Calculations on the reaction O-H* + HfCp(NMe2)3 → O-Hf(C5H5)(NMe2)2* + HNMe2 (HfCp(NMe2)3 = (cyclopentadienyl)tris(dimethylamido)hafnium) at a full inhibitor layer of 1,2,4-triazole (bound by triazole + OH* → C2H2N3* + H2O; 4.2 per nm²) on amorphous HfO₂ with 6.7 OH/nm² (1.19 nm² supercell) with ωB97M-V//r²SCAN+rVV10 (remark: not checked against measurements; a surface atom is drawn up, over an unknown barrier; from a constrained structure, not a true saddle; one patch of a glass that a learned potential made) yield a transition-state energy relative to the separated reactants of 1.50 eV, an activation energy from the adsorbed state of 2.65 eV and an ETS(inhibited) − ETS(uninhibited), each at its best site of 3.31 eV.
Calculations on the reaction Ni(dmap)2 → C10H23N2NiO2* + H* (by C-H scission; Ni(dmap)2 = bis(1-dimethylamino-2-propoxo)nickel) on clean (0001) surface of ruthenium (1.57 nm² supercell) with rev-vdW-DF2//r²SCAN+rVV10 (remark: not checked against measurements; its electronic state is in doubt) yield an adsorbed-product state energy with respect to the isolated reactants (with annealing of the surface) of -3.60 eV.